Ca adatom on free-standing 1L 1H-WSe2 with one V_W point defect; r2SCAN+rVV10 (remark: this method missed its lab check); binding energy at the most stable site, relative to the free atom (positive = bound): 6.26 eV; energy at the top of the pass-through barrier, relative to the atom far from the sheet: -3.77 eV; most favorable site energy measured from bulk calcium: -4.02 eV; transition-state energy for passing through the sheet, relative to bulk Ca: -1.53 eV; energy of the lowest-energy site referenced to the adatom on the pristine sheet: -5.29 eV; relative energy of the pass-through transition state (zero: adatom on pristine sheet): -2.79 eV
single Ru atom on free-standing monolayer 1H-MoSe2 with a V_MoSe6 vacancy complex (one Mo and its six Se neighbours missing); rev-vdW-DF2 on r2SCAN+rVV10 geometries (remark: the same calculation in r2SCAN+rVV10 missed its lab check; includes a lasting relaxation of the sheet; the empty opening is metastable; a lower state that displaces an atom of the sheet isn't counted); binding energy at the most stable site, relative to the free atom (positive = bound): 7.26 eV; energy of the lowest-energy site referenced to the adatom on the pristine sheet: -4.46 eV
Co adatom on a free-standing 1H-WSe2 monolayer with two neighbouring V_Se2 column vacancies, top and bottom Se missing in each; rev-vdW-DF2 on r2SCAN+rVV10 geometries (remark: the same calculation in r2SCAN+rVV10 missed its lab check); binding energy at the most stable site, relative to the free atom (positive = bound): 4.09 eV; energy at the top of the pass-through barrier, relative to the atom far from the sheet: -3.57 eV; energy of the lowest-energy site referenced to the adatom on the pristine sheet: -2.02 eV; relative energy of the pass-through transition state (zero: adatom on pristine sheet): -1.50 eV
Cu [Fm-3m, no. 225], Si_Cu-B_i pair, 108-site supercell, pair separation 3.31 Å, 3 common host neighbors, B coordinated by 6 Cu; PBEsol on rescaled r2SCAN geometries (remark: not checked against measurements; the lone B has another site of nearly the same energy); Eb (positive if bound): -0.102 eV
single Zn atom on free-standing monolayer 1H-MoS2 with a V_MoS6 vacancy complex (one Mo and its six S neighbours missing); HSE06+rVV10 on r2SCAN+rVV10 geometries (remark: the same calculation in r2SCAN+rVV10 missed its lab check; the empty opening is metastable); binding energy at the most stable site, relative to the free atom (positive = bound): 3.92 eV; energy of the lowest-energy site referenced to the adatom on the pristine sheet: -3.71 eV
isolated In atom on substrate-free 1T-PtSe2 single layer with a cross-layer Se vacancy pair on nearest-neighbour top and bottom sites; rev-vdW-DF2 on r2SCAN+rVV10 geometries (remark: the same calculation in r2SCAN+rVV10 missed its lab check; may not be converged); binding energy at the most stable site, relative to the free atom (positive = bound): 2.91 eV; energy at the top of the pass-through barrier, relative to the atom far from the sheet: -2.01 eV; energy of the lowest-energy site referenced to the adatom on the pristine sheet: -1.25 eV; relative energy of the pass-through transition state (zero: adatom on pristine sheet): -0.34 eV
one Mg atom on free-standing monolayer 1H-MoSe2 with one Mo vacancy; RPBE on r2SCAN+rVV10 geometries (remark: the same calculation in r2SCAN+rVV10 missed its lab check); binding energy at the most stable site, relative to the free atom (positive = bound): 3.97 eV; energy of the lowest-energy site referenced to the adatom on the pristine sheet: -3.95 eV
one Au atom on free-standing monolayer 1H-MoS2 with one S vacancy in the upper face; rev-vdW-DF2 on r2SCAN+rVV10 geometries (remark: the same calculation in r2SCAN+rVV10 missed its lab check); binding energy at the most stable site, relative to the free atom (positive = bound): 2.87 eV; energy at the top of the pass-through barrier, relative to the atom far from the sheet: 3.04 eV; energy of the lowest-energy site referenced to the adatom on the pristine sheet: -1.97 eV; relative energy of the pass-through transition state (zero: adatom on pristine sheet): 3.94 eV
one Ir atom on free-standing graphene with a divacancy rebuilt as three pentagons and three heptagons; r2SCAN+rVV10 (remark: this method missed its lab check); binding energy at the most stable site, relative to the free atom (positive = bound): 2.96 eV; energy at the top of the pass-through barrier, relative to the atom far from the sheet: -1.16 eV; most favorable site energy measured from bulk iridium: 4.62 eV; transition-state energy for passing through the sheet, relative to bulk Ir: 6.42 eV; energy of the lowest-energy site referenced to the adatom on the pristine sheet: -1.77 eV; relative energy of the pass-through transition state (zero: adatom on pristine sheet): 0.03 eV
single Cu atom on suspended pristine single-layer h-BN, 4% biaxial tension applied; rev-vdW-DF2 on r2SCAN+rVV10 geometries (remark: the same calculation in r2SCAN+rVV10 missed its lab check); binding energy at the most stable site, relative to the free atom (positive = bound): 0.42 eV; energy at the top of the pass-through barrier, relative to the atom far from the sheet: 4.99 eV
single Mo atom on suspended pristine single-layer h-BN, 2% biaxial tension applied; r2SCAN+rVV10 (remark: this method missed its lab check); binding energy at the most stable site, relative to the free atom (positive = bound): 0.26 eV; energy at the top of the pass-through barrier, relative to the atom far from the sheet: 5.28 eV; most favorable site energy measured from bulk molybdenum: 5.73 eV; transition-state energy for passing through the sheet, relative to bulk Mo: 11.27 eV
isolated Cu atom on suspended pristine graphene; r2SCAN+rVV10 (remark: this method missed its lab check); binding energy at the most stable site, relative to the free atom (positive = bound): 0.63 eV; energy at the top of the pass-through barrier, relative to the atom far from the sheet: 7.93 eV; most favorable site energy measured from bulk copper: 3.51 eV; transition-state energy for passing through the sheet, relative to bulk Cu: 12.07 eV
one K atom on suspended single-layer h-BN with a double vacancy; r2SCAN+rVV10 (remark: this method missed its lab check); binding energy at the most stable site, relative to the free atom (positive = bound): 3.82 eV; energy at the top of the pass-through barrier, relative to the atom far from the sheet: 1.03 eV; most favorable site energy measured from bulk potassium: -2.90 eV; transition-state energy for passing through the sheet, relative to bulk K: 1.95 eV; energy of the lowest-energy site referenced to the adatom on the pristine sheet: -3.62 eV; relative energy of the pass-through transition state (zero: adatom on pristine sheet): 1.22 eV
single Ta atom on free-standing monolayer 1H-WS2 with a V_WS3 vacancy complex (one W and three neighbouring S, cut from the upper face); HSE06+rVV10 on r2SCAN+rVV10 geometries (remark: the same calculation in r2SCAN+rVV10 missed its lab check); binding energy at the most stable site, relative to the free atom (positive = bound): 10.34 eV; energy at the top of the pass-through barrier, relative to the atom far from the sheet: -9.35 eV; energy of the lowest-energy site referenced to the adatom on the pristine sheet: -8.17 eV; relative energy of the pass-through transition state (zero: adatom on pristine sheet): -7.19 eV
lone iron atom on a free-standing one-layer 1T-SnS2 membrane with one missing S atom in the top face; RPBE on r2SCAN+rVV10 geometries (remark: the same calculation in r2SCAN+rVV10 missed its lab check); binding energy at the most stable site, relative to the free atom (positive = bound): 4.31 eV; energy at the top of the pass-through barrier, relative to the atom far from the sheet: -2.41 eV; energy of the lowest-energy site referenced to the adatom on the pristine sheet: -1.16 eV; relative energy of the pass-through transition state (zero: adatom on pristine sheet): 0.73 eV
Al [Fm-3m, no. 225], Ti-P complex formed by replacing two Al atoms with one Ti and one P, supercell of 108 sites, pair distance 4.66 Å, ideal sites 4.88 Å apart, 2 shared host neighbours; RPBE on rescaled r2SCAN geometries (remark: the same calculation in r2SCAN missed its lab check on indium's pairs in Cu and Ag; takes r2SCAN's k-mesh correction, which is too large for this functional); Eb (positive if bound): 0.052 eV